Formula & Symmetry & System & Functional & Remark & Result \\
\hline
H-covered 4H-SiC(000-1) with one adatom bound to each topmost C & - & etch step (*Si)CH3 + H(g) → *Si• + CH4(g) (H• breaking the last C-Si back bond, from the C side; once the site has reacted with 2 H2), 0.98 nm² surface cell & r2SCAN+rVV10 & not checked against measurements; on the hexagonally stacked one of this polytype's two terraces & adsorption energy before reaction (negative if bound) -0.08 eV \\
H penetration into Mo(111) & - & 9.7 H/nm² adlayer (5/cell), weakest-bound atom, subsurface ≤ 2.15 Å deep → 2.15–4.3 Å deep, most stable site of each range, rest on the surface & r2SCAN+rVV10 on rescaled rev-vdW-DF2 geometries & not checked against measurements & overall barrier (without zero-point energy) 0.18 eV \\
cubic purple gold & Fm-3m, #225 & sodium diffusing by the vacancy mechanism, substitutional on the Al site, paired with an Al vacancy, chemical potentials limited by the elemental phases or spontaneous vacancy formation, competing compounds neglected & r²SCAN & this method missed its lab check; diffusion in real samples may be far faster & activation energy of diffusion with equilibrium vacancies (Au-rich) 1.99 eV; activation energy of diffusion with equilibrium vacancies (Al-rich) 2.72 eV \\
five-coordinate site of α-AlF$_{3}$(01-12) & - & ligand transfer F* + SiCl(CH3)3 → Cl* + SiF(CH3)3, which hands Cl to a top Al atom (originally bonded to 5 F), 1.92 nm² surface cell & r2SCAN+rVV10 & the ligand ends on another atom & zero-point correction to the reaction energy (from the separated reactants to the separated products) 0.00 eV \\
O interstitial near the amorphous Al$_{2}$O$_{3}$/amorphous InGaZn$_{4}$O$_{7}$ interface & - & distance to interface 2 = 0.3 Å, in a-Al$_{2}$O$_{3}$, CN(Al) = 3 at q = 0, CN(Al) = 3 at q = -2 & HSE06 & one site in one model; the defect moves or rebonds away from this site; this method missed its lab check & isotropic O-17 hyperfine coupling of the atom with the most spin (charge state -1) -52.4 MHz \\
galena (lead sulphide) & Fm-3m, #225 & ruthenium incorporated on the lead sublattice (RuPb) & r2SCAN+rVV10 & - & distance from the Ru atom to its nearest neighbour, S (charge +3) 2.43 Å; displacement of the Ru atom from the lattice site (charge +3) 0.00 Å; distance from the Ru atom to its nearest neighbour, S (charge +2) 2.46 Å; displacement of the Ru atom from the lattice site (charge +2) 0.01 Å; distance from the Ru atom to its nearest neighbour, S (charge +1) 2.47 Å; displacement of the Ru atom from the lattice site (charge +1) 0.02 Å \\
diamond cubic elemental silicon & Fd-3m, #227 & nitrogen interstitial neighboring sulfur at a substitutional site (N$_{i}$–S$_{Si}$), charge 0, spin 1/2, about Cs symmetry, nucleus: Si with 1 S at 2.30 Å and 3 Si at 2.34 to 2.35 Å, 3.9 Å from the atom with the most spin & DD-PBE0 on HSE06 geometries & the cell is far too small for this state & net spin on the atom (in its Voronoi cell) 0.068 electrons \\
SiO$_{2}$(101) (α-cristobalite, 4.9 single silanols/nm²) & - & band of the Ru-C stretch of CH bonded to two C and Ru (mixed with the skeletal bend at CH bonded to two C and Ru; one mode per cell) at the reacting site after the step Ru(chd)(CO)3 → Ru(chd)(CO)2* + CO (chd = 1,3-cyclohexadiene), cell area 1.6 nm² & rev-vdW-DF2 & not checked against measurements; the product may have lower forms; less sure, as it couples to atoms that were held & infrared intensity (per cell, field normal to the surface) 4.0 km/mol \\
interstitial H in amorphous InGaZnO4 (cooled at 270 K/ps) & - & 168-atom sample no. 8 & DD-PBE0 + transition-state theory with r2SCAN prefactors & a learned potential made the glass; the activation energy is too high, to judge by measurements & log10 of the defect's diffusivity in cm²/s (charge +1, at 100 °C) -15.9; log10 of the defect's diffusivity in cm²/s (charge +1, at 200 °C) -12.9; log10 of the defect's diffusivity in cm²/s (charge +1, at 300 °C) -10.9 \\
the reaction Rh(EtCp)(cod)* → Rh(EtCp)* + cod* on Rh(111) precovered with 1.3 (EtCp) per nm² & - & 1.57 nm² cell, cod: 1,5-cyclooctadiene & harmonic transition-state theory on rev-vdW-DF2 & this method missed its lab check on clean surfaces' barriers; any barrier to entering the layer is left out; DFT didn't follow the whole path; may be too fast, as any rise to the separated fragments isn't counted & log10 of the reaction probability per collision from the gas (300 °C, if the layer doesn't block it) -5.7 \\
pristine Cu(100) & - & ordered monolayer of the phosphonic acid C12H24F3O3P (R-PO(OH)2 → RPO3H* + ½ H2, R = 12,12,12-trifluorododecyl), molecules packed at 3.94 per nm², 1 to a cell & BEEF-vdW on rev-vdW-DF2 geometries & this kind of calculation missed its lab check; such changes were mostly too negative & change in work function on coating 0.16 eV \\
O interstitial near the amorphous HfO$_{2}$/amorphous In$_{2}$O$_{3}$ interface & - & in a-HfO$_{2}$ 0.0 Å from interface 1, nearest neighbours 1 Hf + 2 O when q = +2, 2 Hf + 1 In when q = -2 & HSE06 & one site in one model & net spin moment (charge state 0) 0.00 μB; length of the O atom's shortest bond, to O (charge state 0) 1.453 Å; intrinsic atomic orbital (IAO) charge of the O atom (charge state 0) -0.42 e \\
Nb at the [1-210](10-13) STGB in hcp Ru (tilt axis [1-210], boundary plane (10-13)) & - & areal solute density 1/0.67 nm⁻² & r²SCAN & only its sign was checked against measurements; the host has moments that may be an artifact & Rice-Wang change in the work of separation per solute atom (negative if embrittling) (solute at its most stable site on either fracture surface) 0.07 eV; change in the work of separation per area (solute at its most stable site on either fracture surface) 0.02 J/m² \\
hydroxylated m-ZrO$_{2}$(001) slab with 7.5 bridge-bonded OH per nm² of surface & - & Cl atom (in AlCl2; bonded to Al) of the adsorbed product of the step O-H* + AlCl3 → O-AlCl2* + HCl, surface coverage 0.93 nm⁻² & PBEsol ΔSCF on r2SCAN+rVV10 geometries & not checked against measurements; the product may have lower forms & core-level Cl 2p3/2 binding-energy shift (relative to Cl bonded to Al in gaseous AlCl3) -3.02 eV \\
single Cd atom on freestanding monolayer 1H-WSe$_{2}$ with an O_Se substitutional defect in the upper face & - & at its adsorption site for approach from above, sheet supercell of 81 atoms & r2SCAN+rVV10 & - & highest filled level relative to the vacuum (on the atom's side) -5.31 eV; lowest empty level relative to the vacuum (on the atom's side) -3.77 eV \\
cubic hafnium mononitride & Fm-3m, #225 & freestanding 0.65 nm thick membrane with (111) surface orientation, made, conduction along [10-1] at 300 K, decomposed by atomic-sphere projection, 5 layers of atoms, each face ending in hafnium & r²SCAN & magnetic here, unlike the bulk, perhaps spuriously & share of the ballistic conductance (layer 1 from the top, Hf) 39.0 %; share of the ballistic conductance (layer 2 from the top, N) 4.1 %; share of the ballistic conductance (layer 3 from the top, Hf) 13.9 % \\
amorphous oxide of Ga and Zn in the atomic ratio 1:5 & - & O atom (bonded to 1 Ga and 2 Zn; 1.61 Å from the defect) at interstitial H (charge +1; as a hydroxyl; nearest metals Ga at 2.4 Å, Zn at 2.4 Å, Zn at 2.5 Å, Ga at 2.6 Å and Zn at 2.7 Å) & r²SCAN & such values missed their lab check; a learned potential made the glass & quadrupole coupling C_Q of ¹⁷O 3.47 MHz; field-gradient asymmetry η 0.46 \\
monoclinic HfO2 & P21/c & Si on Hf's site next to Zr on Hf's site, charge -1, spin 1/2, about C1 symmetry, nucleus: Zr with 7 O at 2.09 to 2.22 Å, part of the defect, 3.33 Å from the atom with the most spin & r2SCAN on HSE06 geometries & - & quadrupole coupling eQVzz/h of ⁹¹Zr 33.1 MHz; net spin on the atom (in its Voronoi cell) 0.009 electrons \\
ferroelectric o-phase (Pca21) Hf$_{0.5}$Zr$_{0.5}$O$_{2}$ (001) layer between two grounded W (110) contacts & - & 8 cation monolayers, chemically ordered alloy, epitaxially strained bcc W, ideal abrupt monodomain, nonpolar reference cubic fluorite, P up from the bottom to the top electrode, single interstitial O between cation planes 5 and 6 (from the bottom), one per 79 Å² of cell area, charge-neutral, planes counted from the interface P points away from (the bottom) & r2SCAN+rVV10 & not checked against measurements & mean cation Bader charge in cation plane 7 2.67 e; mean cation Bader charge in cation plane 8 2.36 e \\
amorphous In-Ga-Zn-O (In:Ga:Zn = 5:1:6) & - & O atom (bonded to 4 In at 2.11 to 2.39 Å), defect-free quenched configuration #6 & HSE06 on r2SCAN geometries & such values missed their lab check; a learned potential made the glass & quadrupole coupling C_Q of ¹⁷O -3.62 MHz \\
gas-phase protonolysis TS for VCl₄ + (CH₃)₂NNH₂ → V(CH₃N(CH₃)NH)Cl₃ + HCl & - & S = 1/2 pathway & ωB97X-D3(BJ) & - & V-Cl distance (breaking bond) 2.98 Å; V-Cl Mayer bond order (breaking bond) 0.27; H-N distance (breaking bond) 1.30 Å; H-N Mayer bond order (breaking bond) 0.35; V-N distance (forming bond) 1.96 Å; V-N Mayer bond order (forming bond) 1.25 \\
P occupying Ir sites at the coincidence-lattice interface of IrAl(110) against Ta-terminated TaN(0001) (WC structure) & - & on the most strongly compressed Ir site, 1.14 nm²/solute, 9:16 matched surface cells, rotated 5.9°, TaN strained by -0.4%/-4.2% & r²SCAN & not checked against measurements; an idealized interface, with no sites tried inside the TaN & segregation energy from a substitutional site in bulk IrAl (negative if bound) 0.09 eV \\
third intermediate (INT3) in the aqueous H$_{3}$PO$_{4}$ cleavage of the Ta-O bond of TaO(OH)$_{2}$-OTaO(OH)$_{2}$, a cluster model of Ta$_{2}$O$_{5}$ & - & 4 further explicit waters, etchant at 1 mol/L, a path on which the metal first binds the new group; at this point: with the bond whole and a new group other than water on the metal & B3LYP-D4/C-PCM & - & Ta-O distance (bond to the leaving group) 2.128 Å \\
amorphous Al2O3 with 7.2 F per nm² & - & etch step HF(g) → F (on 1 Al) + H (on 1 O), with the surface's O-Al and O-Al parted (HF splitting its H-F bond, starting over Al and O), 1.11 nm² cell & rev-vdW-DF2//r2SCAN+rVV10 & not checked against measurements; one patch of a glass that a learned potential made; the surface is metastable, as it has a lower form & activation barrier (from the adsorbed state) 0.42 eV; transition-state energy (relative to the separated reactants) -0.50 eV; reverse barrier 0.85 eV \\